r²SCAN gives Cu<sub>4</sub>Tl<sub>3</sub>NaTe<sub>2</sub>O<sub>12</sub> (#12) a bulk modulus of 68 GPa.
r²SCAN predicts that Ca2LaIn3 (Cmmm) has an intensity reflection coefficient at 450 nm of 59 %, an intensity reflection coefficient at 550 nm of 60 %, an intensity reflection coefficient at 633 nm of 61 % and an intensity reflection coefficient at 650 nm of 61 %.
r2SCAN+U predicts that FeCrP<sub>2</sub>O<sub>8</sub> (#146) has an electron effective mass in the ab plane of 12 m_0 and an electron effective mass along the c axis of 4.7 m_0.
r²SCAN predicts that AlGa<sub>2</sub>MnSe<sub>6</sub> (#15) has an occupation n_4p per Se atom of 4.6 and an occupied Se 4p band center relative to the Fermi level of -2.95 eV.
r²SCAN gives Ni<sub>3</sub>K<sub>2</sub>Se<sub>4</sub> (#70) an occupation n_3p per K atom of 6.0, an occupied K 3p band centre relative to the VBM of -14.74 eV, an occupation n_3d per Ni atom of 8.8, an occupied Ni 3d band centre relative to the VBM of -1.60 eV, an occupation n_4p per Se atom of 4.7 and an occupied Se 4p band centre relative to the VBM of -3.61 eV.
r²SCAN gives InCo<sub>5</sub>La<sub>11</sub> (#12) a bulk resistivity times mean free path along the axis where the product is largest of 43.5 ×10⁻¹⁶ Ω m² and a transport spin polarisation of 1 %.
r²SCAN predicts that Au<sub>2</sub>Mg<sub>3</sub>Y<sub>2</sub> (#12) has a mean atoms-in-molecules (AIM) basin volume for Y of 18.2 Å^3, a mean atoms-in-molecules (AIM) basin volume for Mg of 10.6 Å^3 and a mean atoms-in-molecules (AIM) basin volume for Au of 44.2 Å^3.
r²SCAN predicts that Al<sub>7</sub>Au<sub>3</sub>Ca (#167) has a ⟨ε<sub>2</sub>^inter⟩ (800–2500 nm) of 32.